Computed values

We ran r²SCAN on W at the Σ5 (210)[001] symmetric tilt grain boundary in fcc Cu (substituting for Cu, 7.0 solute atoms per nm²) and found that its min. W-Cu interatomic distance, d_min is 2.66 angstrom, its q_Bader(W solute) is 0.70 e and its normal expansion relative to the clean grain boundary is 0.24 angstrom.